Simulation summary

We ran r2SCAN+rVV10 on an unsaturated Si bond with three Si back-bonds near the SiO2/Si0.75Ge0.25(001) interface, Si0.75Ge0.25 being strained to Si (0.8 Å into the Si0.75Ge0.25 from interface 2, total charge 0, reaction: Si• + HF → Si-F + H) (remark: one path at one site in one model; the released atom ends up bonded, not free; the products have a lower arrangement; not checked against measurements) and found that its EFS − E(DB⁰) − E(HF, gas) is -0.63 eV.
When a Ge3≡Ge• dangling bond near the GeO2/Ge(001) interface (0.9 Å into the Ge from interface 1, total charge 0, reaction: Ge• + HF → Ge-F + H) is calculated with r2SCAN+rVV10 (remark: one path at one site in one model; may include a change elsewhere in the stack; the end is hardly a minimum; not checked against measurements), the EFS − E(DB⁰) − E(HF, gas) is 1.35 eV.
We ran HISS on a Si dangling bond (backed by three O) near the interface of SiO2 on the polar faces of 4H-SiC (4.6 Å into the amorphous SiO2 from interface 1, the Si face, (0001), of 4H-SiC against SiO2, total charge 0, reaction: Si• + HF → Si-F + H) (remark: one path at one site in one model; the released atom ends up bonded, not free; an end point may not be fully relaxed; not checked against measurements) and found that its EFS − E(DB⁰) − E(HF, gas) is -3.58 eV and its ΔE of reaction, isolated reactants to isolated products is -1.09 eV.
We ran RPBE on a Ga dangling-bond centre with two As and one O neighbours near the interface of Al2O3 and cation-terminated In0.5Ga0.5As(001) (0.5 Å into the In0.5Ga0.5As from interface 2, the lower cation-terminated (001) face of In0.5Ga0.5As against Al2O3, total charge 0, reaction: among the atoms of Ga• + HF, a step that breaks In-As, In-F, Al-O and O-H and forms Ga-F, In-H and Al-F) (remark: one path at one site in one model; the products have a lower arrangement; not checked against measurements) and found that its EFS − E(DB⁰) − E(HF, gas) is 0.61 eV.
We ran LC-ωPBE on Si dangling bond with two Si and one O back bonds near the Si(001)/HfO2 interface (0.4 Å into the Si from interface 1, the upper (001) face of Si against HfO2, total charge 0, reaction: Si• + HF → Si-F + H) (remark: one path at one site in one model; the released atom ends up bonded, not free; an end point may not be fully relaxed; not checked against measurements) and found that its EFS − E(DB⁰) − E(HF, gas) is -0.88 eV and its ΔE of reaction, isolated reactants to isolated products is -0.33 eV.
When a Si dangling bond (backed by three Si, a centre of the Pb family) near the interface of SiO2/Si(110) interface (0.7 Å into the Si from interface 2, total charge 0, reaction: Si• + HF → Si-F + H) is calculated with r2SCAN+rVV10 (remark: one path at one site in one model; the released atom ends up bonded, not free; an end point may not be fully relaxed; not checked against measurements), the EFS − E(DB⁰) − E(HF, gas) is -0.24 eV and the ΔE of reaction, isolated reactants to isolated products is 0.40 eV.
We ran LC-ωPBE on a near-interface Ge dangling bond with two Si and one Ge back-bonds at SiO2 on strain-relaxed Si0.5Ge0.5(001) (0.9 Å into the Si0.5Ge0.5 from interface 1, total charge 0, reaction: Ge• + HF → Ge-F + H) (remark: one path at one site in one model; the released atom ends up bonded, not free; the products have a lower arrangement; not checked against measurements) and found that its EFS − E(DB⁰) − E(HF, gas) is 0.37 eV.
We ran HSE06 on a Ga DB backed by three N atoms near the interface of SiO2 with the polar faces of GaN (0.7 Å into the GaN from interface 1, the Ga face, (0001), of GaN against SiO2, total charge 0, reaction: among the atoms of Ga• + HF, a step that breaks Ga-O, Ga-F, Ga-O and O-H and forms Ga-F and H-H) (remark: one path at one site in one model; an end point may not be fully relaxed; may include a change elsewhere in the stack; not checked against measurements) and found that its EFS − E(DB⁰) − E(HF, gas) is -0.59 eV and its ΔE of reaction, isolated reactants to isolated products is 0.66 eV.
When Ge dangling bond with two Ge and one O back bonds near the Ge(001)/Al2O3 interface (0.3 Å into the Ge from interface 2, the lower (001) face of Ge against Al2O3, total charge 0, reaction: Ge• + HF → Ge-F + H) is calculated with r²SCAN (remark: one path at one site in one model; the released atom ends up bonded, not free; not checked against measurements), the EFS − E(DB⁰) − E(HF, gas) is -0.24 eV and the ΔE of reaction, isolated reactants to isolated products is 1.68 eV.